Calculated properties

Calculations on GeSe2 in P41212 (+4.5% shear strain between [100] and [001]) with TASK yield a lowest photon energy hν with α ≥ 10 μm⁻¹ of 2.574 eV, a reflectivity at 589 nm of 23.36 %, an index of refraction at 589 nm of 2.871, an extinction coefficient at 589 nm of 0.000, an index of refraction at 193 nm of 1.860 and an extinction coefficient at 193 nm of 1.543. Experimentally, unstrained GeSe2 (phase not stated) has a refractive index of 2.83 (at 589 nm, middle principal value). Calculations on V2TaC2 in C2/c (on the lattice of Zr2TaC2) with DFT-PBEsol yield a longitudinal sound velocity v_l (polycrystalline) of 4.178 km/s, a transverse wave speed c_T in a polycrystalline solid of 3.101 km/s and a Debye characteristic temperature from elastic data of 407.9 K. With HSE03, we obtain for SnBeS2 in R-3m (at 1.5 GPa) a theoretical band gap of 0.00 eV. With r²SCAN+D3(BJ), we obtain for Hf2TiO5 in Cmc21 (at 4 GPa) a highest spin magnetic moment among all atomic sites of 1.295 μB. Calculations on SbInSeTe2 in R3m with r²SCAN+D3(BJ) yield a theoretical band gap of 0.36 eV. Calculations on a 2D form of ThNI with DFT-r2SCAN yield a theoretical smallest direct gap of 3.245 eV. With MS-B86bl, we obtain for Mo5Ge3 in I4/mcm a theoretical band gap of 0.00 eV. Experiment gives it a band gap of 0 eV (metallic, no gap). Calculations on Cs3NbSe2Te2 in Fmm2 with TM yield a m_h* (harmonic average over directions) of 1.339 m_0.